Compound	Space group	Functional	Result
triclinic ordered Na0.75Li0.25FeSe2	P1, No. 1	PBEsol	net spin moment 0.0 μB/atom
rhombohedral PbSiP2	R3m, No. 160	rVV10	enthalpy of formation 0.1 eV per atom